beta-silicon nitride, antisite Si on the N sublattice adjacent to O replacing N, charge -2, C1 symmetry, local vibrational mode: the only one, in a phonon gap | RPBE at r2SCAN's lattice (remark: its lab check passed, but had no case like this; may lie within the host's longitudinal optical band) | harmonic vibrational wavenumber 733 cm⁻¹
corundum (alumina), Y replacing Al adjacent to C replacing Al, charge +1, C1 symmetry, local vibrational mode: the 3rd highest of 3, mostly of atoms other than the defect's C | PBEsol at r2SCAN's lattice (remark: its lab check passed, but had no case like this) | harmonic vibrational wavenumber 1043 cm⁻¹